DFT results

When tetragonal (P42/nmc) Hf0.5Zr0.5O2 with Al on 3.12% of the cation sites and Ta on 3.12% of the cation sites (stress-free, one quasi-random Hf15Zr15AlTaO64 cell) is calculated with DFT (r2SCAN) (remark: the same calculation in r2SCAN+rVV10 missed its lab check), the relative energy (polar Pca2_1 phase = 0) is 35.2 meV per formula unit.
When the nonpolar Pbcn phase of HfO2 with 6.25% of the cations replaced by Al, 6.25% by Sc and 3.12% of the O atoms removed for charge neutrality (stress-free, one quasi-random Hf28Al2Sc2O62 cell) is calculated with DFT (r2SCAN) (remark: not checked against measurements), the relative energy (polar Pca2_1 phase = 0) is 10.8 meV per formula unit.
We ran r2SCAN+rVV10 on vacancy-compensated HfO2:Al (space group P42/nmc, 12.5 at.% Al on a cation basis, 3.12% of O sites empty, dopants successively filling neighboring cation planes ⊥ b of the polar phase) (stress-free, Hf28Al4O62 cell) (remark: this method missed its lab check) and found that its relative energy (polar Pca2_1 phase = 0) is -5.5 meV per formula unit.
When Ta,N-codoped monoclinic HfO2 (P21/c) with Ta on 6.25% of cation sites and N on 3.12% of anion sites (stress-free, one quasi-random Hf30Ta2O62N2 cell) is calculated with DFT (PBEsol) (remark: not checked against measurements), the relative energy (polar Pca2_1 phase = 0) is -69.3 meV per formula unit.